| formula | symmetry | case | theory | remark | result |
|---|---|---|---|---|---|
| InGaSe2 | R3m | - | r2SCAN+D3(BJ)-ATM | - | computed smallest direct gap 0.922 eV |
| Cu$_{2}$ClI | R$\bar{3}$m, no. 166 | - | PBEsol+D3(BJ) | doubtful: it includes the strain energy of another functional's geometry | ΔH$_{f}$ -0.17 eV/atom |
| NiAgPt$_{2}$ | P4/mmm, no. 123 | - | MACE-MPA-0 (machine-learned potential) | - | ΔH$_{f}$ 0.08 eV/atom |
| MgSe$_{2}$ | P6$_{3}$/mmc, no. 194 | - | DFT (LDA) | - | density of states N(E) averaged over approximately E$_{F}$ ± 0.2 eV 0.124 states/eV per atom |
| MnCo | P4/mmm | - | DFT-PBE | - | density of states N(E) averaged over approximately E$_{F}$ ± 0.4 eV 1.223 states/eV per atom; highest spin moment of any atom 1.624 μB |
| W$_{3}$Ag | P2/m, no. 10 | - | revPBE | - | density of states N(E) averaged over approximately E$_{F}$ ± 0.2 eV 0.721 states/eV per atom |
| HfVSe4 | - | sheet | DFT-PBEsol | doubtful: the average over energy may be far from the value at the Fermi level itself, and can even change the other way | density of states N(E) averaged over approximately E$_{F}$ ± 0.2 eV 0.453 states/eV per atom |
| Zr$_{2}$MoRu$_{3}$Si$_{3}$ | Amm2, no. 38 | - | DFT-PBEsol | - | atomic volume 15.0 Å³/atom |
| IrPt$_{2}$PdSi$_{4}$ | Pm, no. 6 | - | DFT-PBEsol | - | minimum distance from Pd to its nearest neighbors 2.396 Å; longest Pd–neighbour distance in the first coordination sphere 2.913 Å |
| MoTaS$_{2}$Se$_{2}$ | P$\bar{6}$m2, no. 187 | same cell size and shape as MoReS$_{2}$Se$_{2}$ | DFT (LDA) | - | total density of states (TDOS) at E$_{F}$ 0.459 states/eV per atom |
| NbMoCN | Pmm2 | - | DFT-PBE | - | calculated density 8.479 g/cm^3; mean nearest-neighbour (NN) spacing 2.177 Å |
| Ba$_{2}$Fe$_{2}$OS$_{2}$F$_{2}$ | I4/mmm, no. 139 | - | DFT-PBE | - | net magnetic moment μ 0.87 μ_B/atom |